We ran r2SCAN meta-GGA on Co on In's site in InAl3P4 [P-43m] (an ordered alloy) (remark: this charge state isn't settled) and found that its Q_Bader(Co), q = 0 is 0.58 e.
We ran optB88-vdW//rev-vdW-DF2 on AlCl3 adsorbed on (110)-oriented, Al/Rh-terminated RhAl after prior adsorption of 3.0 PF3 per nm² (supercell area of 1.01 nm²) (remark: the same calculation in rev-vdW-DF2 missed its lab check on clean surfaces; it may split as it lands) and found that its E_ads − E_ads(clean surface), positive if weaker is 0.00 eV.
We ran RPBE on a single Au adatom at a type-A step edge (square microfacet) of Zn(0001) and found that its total-energy difference, adatom at the base of the step minus adatom on the terrace is -0.725 eV.
We ran r2SCAN+rVV10 on the band of the symmetric Ir-O stretch of OH bonded to two Ir (one mode per cell) at the reacting site after the step RuCp2 → C10H9Ru* + H* (RuCp2 dissociates at a C-H bond of a ring) on Ir(111), with a quarter layer of O in fcc hollows (2×2) (1.0 nm² surface cell) (remark: the product may have lower forms) and found that its mean bond distance of the stretching bonds is 2.140 Å and its axial component of the bond's Cartesian interatomic force constant is 4.9 eV/Å².
We ran PBEsol on HSE06 geometries on a Ti–N defect pair (Ti(Hf)–N(i)) in m-hafnium dioxide (charge +2, spin 1/2, about C1 symmetry, nucleus: Ti with 7 O at 1.88 to 2.22 Å and 1 N at 2.59 Å, part of the defect, 2.59 Å from the atom with the most spin) (remark: not checked against measurements) and found that its e²qQ/h of ⁴⁷Ti is -34.0 MHz.
We ran r2SCAN+rVV10 on one H2O molecule in a-MgSiO3 (at one cell's bottleneck, in a ring of 2 Mg, 5 Si and 7 O atoms, centred 1.65 Å from the nearest atom of the undisturbed glass, closest contact H to O 1.65 Å, at the transition state) (remark: a learned potential made the glass; for the intact gas, which may also react with the glass; a lower path may be missing) and found that its harmonic wavenumber ν̃ of the 7th highest guest mode in a rigid glass matrix is 380 1/cm and its harmonic wavenumber ν̃ of the 8th highest guest mode in a rigid glass matrix is 320 1/cm.
When a shorted capacitor of wurtzite Al0.67Sc0.33N (0001) between Mo(110) electrodes (8 cation planes thick, ordered alloy with zigzag chains of the rarer cation, bcc Mo strained to fit the film, single domain, with 1/3 O added for each outermost cation at its top interface, polarized away from the top interface) is calculated with TASK on r2SCAN+rVV10 geometries (remark: the same calculation in HSE06 missed its lab check; an interface reacted), the Schottky barrier for electrons Φ_Bn (P away from the contact) is 1.80 eV, the n-type Schottky barrier with polarisation pointing towards the interface is 1.77 eV, the hole Schottky barrier height with polarization pointing away from the interface is 2.16 eV and the hole injection barrier at the electrode to which the polarization points is 2.19 eV.
We ran rev-vdW-DF2 on SiHI2 adsorbed on Si-terminated TaSi2(10-12) precovered with 7.9 Br per nm² (1.53 nm² cell) (remark: the surface itself rearranges; the layer has a lower arrangement that the search missed; may include a further rebuilding of the surface) and found that its shortest Si_ads–Si_surf distance is 2.39 Å, its longest intra-adsorbate I-Si bond length is 2.50 Å and its silicon–hydrogen bond length in the adsorbate is 1.49 Å.
We ran r2SCAN+rVV10 on WF6 on hydroxylated m-ZrO2 (-111) with 2.3 on-top OH, 2.3 bridging OH and 2.3 co-adsorbed H2O molecules per nm² (associative (non-dissociative) adsorption at 0.75 nm⁻²) (remark: partly dissociated, with a bond stretched by over 18%; a bond of the surface opens) and found that its net Bader charge of the adsorbate is -0.61 e and its vacuum level shift upon adsorption is 0.53 eV.
When a Zn atom (bonded to 4 O; 3.97 Å from the defect) at interstitial H (charge +1; as a hydroxyl; nearest metals Zn at 2.4 Å, Ga at 2.5 Å, Zn at 2.6 Å, Zn at 2.6 Å and Zn at 2.8 Å) in Ga-Zn-O in the amorphous phase (Ga:Zn at. ratio 1:5) is calculated with HSE06 on r2SCAN geometries (remark: such values missed their lab check; a learned potential made the glass; includes a lasting rearrangement of the glass), the C_Q (e²qQ/h) of ⁶⁷Zn is 27.8 MHz.
We ran PBE0-D3(BJ)/SMD//B3LYP-D4 with no outer waters and a literature proton hydration energy on the aqueous equilibrium [Sn(C2HO4)(H2O)3]⁺ ⇌ [Sn(C2O4)(H2O)2] + H2O + H⁺ (ligand, in any protonation state: oxalate) (remark: the same calculation in ωB97M-V/SMD missed its lab check; the method's mean absolute error on like measurements is 4.1 log units) and found that its pKa value at 25 °C is -4.6.
We ran HSE06 hybrid DFT on vacant O site near the junction of GeO2 with the (111) surface of Ge (layer: amorphous GeO2, distance from interface 1: 2.3 Å, bonded atoms: 2 Ge) (remark: one site in one model; one charge is only metastable; the carrier is trapped on other atoms nearby; this method missed its lab check) and found that its 0/-2 CTL with respect to the VBM of Ge is 1.18 eV, its trap depth below the Ge conduction band, 0/-2 transition is -0.52 eV, its 0/-2 CTL referenced to the VBM of amorphous GeO2 is 4.55 eV and its E_CBM(a-GeO2) − ε(0/-2) is 0.64 eV.
When oxygen vacancy with 2 incorporated fluorine atoms near the interface of amorphous HfO2 on amorphous SiO2 (depth in a-SiO2 = 1.5 Å, relative to interface 1) is calculated with HSE06 hybrid DFT (remark: one site in one model; not checked against measurements), the reaction energy of passivation with F2 as the atomic reservoir, E_F at midgap of amorphous HfO2 (negative if exothermic) is -8.15 eV and the passivation energy from 2 HF with H2 as by-product, negative when exothermic, Fermi level mid-gap in amorphous HfO2 is -2.34 eV.
When Mo replacing Si (Mo(Si)) in RuSi (ruthenium monosilicide) [Pm-3m, #221] is calculated with RPBE on r2SCAN geometries (remark: not checked against measurements), the heat of solution of molybdenum (references: bulk Mo and bulk Si) is 2.51 eV.
We ran HSE06 hybrid DFT on Fe replacing Y (Fe(Y)) in cubic yttrium(III) oxide [Ia-3, #206] (Y site type: 6 × O at mean 2.28 Å, spin polarization 5 μB at q = 0 and 4 μB at q = -1) (remark: such energies were too low in their lab check) and found that its vertical emission energy for radiative capture of an electron by the defect in charge state 0 is 1.14 eV and its vertical photoionisation energy for electron release from charge state -1 is 3.60 eV.
We ran r2SCAN meta-GGA on a N–Na defect pair (N(O)–Na(Zn)) in ZnO (zinc(II) oxide) (charge +2, C1 symmetry, local vibrational mode: the 2nd highest of 2, mostly of atoms other than the defect's N, in a phonon gap) (remark: its lab check passed, but had no case like this) and found that its ν_harm(¹⁵N) − ν_harm(¹⁴N) for isotopic substitution of the defect N is -0.5 1/cm.